Computed values

According to r2SCAN, HfCoCuIn in F-43m, No. 216 has a plasma frequency of 2.26 eV, an rms band velocity at the Fermi level of 3.23 ×10⁵ m/s and a ρλ of 33.5 ×10⁻¹⁶ Ω m².

According to r2SCAN, ScHfAl$_6$ in P4/mmm, No. 123 has a plasma frequency of 5.66 eV, an rms band velocity at the Fermi level of 8.52 ×10⁵ m/s, a ρλ of 14.9 ×10⁻¹⁶ Ω m², an ω$_p$,min of 5.60 eV, a maximum plasma frequency of 5.77 eV and a ρ$_{0λ}$ along the best axis of 14.9 ×10⁻¹⁶ Ω m².